First-principles data

Crystal & Space group & Case & Functional & Remark & Defect formation energy at mid-gap [eV] & Lowest-formation-energy charge state at midgap [e] & Defect formation energy of the +1 charge state for E$_F$ at the valence band edge [eV] & Defect formation energy of the 0 charge state for E$_F$ at the valence band edge [eV] & Defect formation energy of the -1 charge state for E$_F$ at the valence band edge [eV] \\
\hline
2H-WSe2 & P63/mmc & interstitial Au, with the pure elements as reservoirs & DFT-HSE06 & a lower state may be missing; not checked against measurements & 2.91 & 1 & 2.15 & 3.36 & 4.64 \\